Simulation summary

[ωB97M-V/C-PCM//B3LYP-D4] oxidation of the Ge–S bond in the GeS₂ cluster model GeH₂(OH)-SGeH₃ by Br₂ in aqueous solution, stepwise oxidative pathway, 1 M etchant, 3 added explicit waters (remark: this method missed its lab check; the vibrations don't confirm a saddle): Gibbs energy of the second transition state relative to the separated reactants (Ge-O forms and Ge-S breaks, 25 °C) = 35.4 kJ/mol
[ωB97M-V/SMD//B3LYP-D4 with 12 explicit outer waters plus a DLPNO-CCSD(T) correction found without them] the aqueous equilibrium [ZnF2(H2O)4] + F⁻ ⇌ [ZnF3(H2O)2]⁻ + 2 H2O (remark: the same calculation in ωB97M-V/SMD missed its lab check; the method's mean absolute error on like measurements is 2.3 log units): log10 of the stability constant at 25 °C = 1.0
[DD-RSH-CAM] ordered In₀.₇₅Al₀.₂₅As (P4̄3m, cubic), Co substitutional on In, chemically ordered alloy (remark: this charge state isn't settled): nearest-neighbor Co-As distance (charge state -1) = 2.51 Å, off-center distance of the Co dopant, charge state -1 = 0.00 Å
[ωB97X-D3(BJ)] gaseous GeF2Cl⁺, singlet, cation of: chlorodifluorogermyl radical: harmonic wave number ν̃ of vibration 1 of 6 in order of increasing energy = 169 cm-1, harmonic wave number ν̃ of vibration 2 of 6 in order of increasing energy = 200 cm-1, harmonic wave number ν̃ of vibration 3 of 6 in order of increasing energy = 228 cm-1, harmonic wave number ν̃ of vibration 4 of 6 in order of increasing energy = 533 cm-1, harmonic wave number ν̃ of vibration 5 of 6 in order of increasing energy = 835 cm-1, harmonic wave number ν̃ of vibration 6 of 6 in order of increasing energy = 875 cm-1